crystal; system; method; remark; result
the gas-phase reaction cyclo[CH2CH2CH2CH2CH2CH2CH2CH2] → cyclo[CH2CH2CH2CH2CH2CH2CH2CH] + H; -; r2SCAN-D4//PBE0-D3(BJ); -; heat of reaction, ΔH, at 298 K 366.5 kJ/mol
gas-phase ligand exchange Ir(EtCp)(chd) + AlCl3 → Ir(chd)Cl + Al(EtCp)Cl2; chd: 1,3-cyclohexadiene; r2SCAN-D4//ωB97X-D3(BJ); not checked against measurements; reaction enthalpy ΔH_r (298 K) 136.4 kJ/mol